Calculated properties

According to r2SCAN, SrAgSeF in P4/nmm has an Ag c-axis RMS displacement at 298 K of 0.142 angstrom, an rms vibrational amplitude of silver in a direction perpendicular to c at 298 K of 0.147 angstrom, a Sr c-axis RMS displacement at 298 K of 0.104 angstrom, an rms vibrational amplitude of strontium in a direction perpendicular to c at 298 K of 0.093 angstrom, a Se c-axis RMS displacement at 298 K of 0.102 angstrom and an rms vibrational amplitude of selenium in a direction perpendicular to c at 298 K of 0.099 angstrom.
At the r2SCAN+U level, groatite (NaCaMn2(HPO4)2(PO4)) shows an rms displacement of P along the a axis at 298 K of 0.074 angstrom, a b-axis RMS displacement of P at 298 K of 0.071 angstrom, a P c-axis RMS displacement at 298 K of 0.074 angstrom, an rms displacement of O along the a axis at 298 K of 0.094 angstrom, a b-axis RMS displacement of O at 298 K of 0.094 angstrom and an O c-axis RMS displacement at 298 K of 0.105 angstrom.
According to r2SCAN+rVV10, CsNaPH in P3m1 has a H c-axis RMS displacement at 298 K of 0.192 angstrom and an rms vibrational amplitude of hydrogen in a direction perpendicular to c at 298 K of 0.266 angstrom.
According to r2SCAN, LaPdGa6 in P4/mmm has a La c-axis RMS displacement at 298 K of 0.109 angstrom, an rms vibrational amplitude of lanthanum in a direction perpendicular to c at 298 K of 0.084 angstrom, a Pd c-axis RMS displacement at 298 K of 0.098 angstrom, an rms vibrational amplitude of palladium in a direction perpendicular to c at 298 K of 0.089 angstrom, a Ga c-axis RMS displacement at 298 K of 0.089 angstrom and an rms vibrational amplitude of gallium in a direction perpendicular to c at 298 K of 0.103 angstrom.